Simulation summary

Task: estimate the DD-PBE0 on HSE06 geometries result for Cr_{i} in zinc-blende Si0.5Ge0.5 (F-43m, cubic) (an ordered alloy, charge +1, spin 5/2, about Td symmetry, nucleus: Cr with 4 Si at 2.51 Å and 6 Ge at 2.81 to 2.82 Å, part of the defect and with the most spin) (remark: transition-metal guests' couplings missed their lab check; the orbital term is left out, and may be large).
Answer: ⁵³Cr isotropic hyperfine parameter a 15.9 MHz and b(⁵³Cr) (hyperfine convention A∥ = a_iso + 2b) 0.00 MHz